Calculated properties

P on Si's site with added H near the interface of nitrided SiO2 on the polar faces of 4H-SiC, 5.8 Å into the 4H-SiC from interface 1, the Si face, (0001), of 4H-SiC against nitrided SiO2 | HSE06 (remark: one site in one model; a metastable level; this method missed its lab check) | (+1/0) charge transition level above the VBM of 4H-SiC: 1.11 eV